Simulation summary

Q: What does SCAN+rVV10 give for Pd12SnBiAs2 (space group P2/m, no. 10) (remark: doubtful: it includes the strain energy of another functional's geometry)?
A: The energy of mixing from Pd6BiAs and Pd6SnAs in the R-3m structure is 5.031 meV/atom.